Simulation summary

With DFT (PBEsol), we obtain for orthorhombic Ba2VO3H in Immm (remark: doubtful: it relaxed to a cell whose proportions differ from the given one's by over 8%) an electron effective mass of 2.17 electron masses. Calculations on monoclinic CCl3F3Ge in C2/m with DD-r2SCANH yield a calculated band gap of 9.27 eV.